DFT results

| crystal | space group | system | functional | remark | result |
|---|---|---|---|---|---|
| C40 chromium disilicide | - | P on the Si site (P_Si), 1 in 18 | DFT-LDA | doubtful: it includes the strain energy of another functional's geometry | substitution energy E_sub 0.78 eV |
| SnSi5Ge6 | P3m1 | neutral Ge-site vacancy (V_Ge) (site 5 of 6), 48-atom cell, from the pure elements | DFT (PBEsol) | doubtful | defect formation energy 0.65 eV |